First-principles data

ReAsF (space group P-6m2), at 1 GPa; PBE+D3(BJ); calculated E_gap: 0.00 eV
Ge5Si (space group Imm2), -3% uniaxial strain along [100], other dimensions held; r2SCAN meta-GGA; calculated E_gap: 0.39 eV